## NdBi2O4I in P4/mmm, F on O's site, in the growth that favours it most
r2SCAN with HSE06 band edges results
remark: further charges may be stable
formation energy with Fermi level in mid gap: -0.39 eV

## BaSbO2Cl in Cmcm, Fe on Sb's site
HSE06 results
transition level above valence band (+1/0): 0.00 eV
transition level below conduction band (+1/0): 3.98 eV
transition level above valence band (0/-1): 1.71 eV
transition level below conduction band (0/-1): 2.27 eV

## ZnAlAsS in R3m, N on S's site, in the growth that favours it most
r2SCAN with HSE06 band edges results
formation energy with Fermi level in mid gap: 2.09 eV

## zinc-blende ZnS, migration of the N interstitial, q = -1
r2SCAN results
migration barrier (in all three dimensions): 1.49 eV

## Sc2RuAu(101) in P4/mmm, half a layer of Ru termination above Sc
r2SCAN results
outer atoms move out from slab middle (Ru): -0.40 Å

## K2AgF4 (potassium tetrafluoroargentate(II)) in P2_1/c, (10-2) surface plane, K termination above F and F
r2SCAN results
moment within spheres of topmost atoms (Ag): 0.55 μB

## RuNb3S6(10-10) in P6_322, half a layer of Nb2S4 termination above RuNb2S4
r2SCAN results
outer atoms move out from slab middle (Nb): -0.28 Å

## wolframite indium orthotantalate(001) in P2/c, O termination above O and InTa, from the bulk band edges
r2SCAN results
ionization energy: 7.56 eV

## MgPt5P(100) in P4/mmm, half a layer of MgPt2 termination above Pt3P
r2SCAN results
tensile surface stress averaged over directions: 1.3 N/m

## PtSe2 in R-3m, (0001) surface, ending in Se over Pt, Se and Se, from the bulk band edges
r2SCAN+rVV10 results
ionization energy: 5.07 eV

## cuprite dicopper oxide, Va_O-H_i pair
HSE06 results
remark: the atom fills the vacancy; shallow levels aren't counted
highest stable charge: 1 e

## LaSi2P6(110) in Cmc2_1, P termination above 2 P, from the bulk band edges
r2SCAN results
electron affinity: 4.00 eV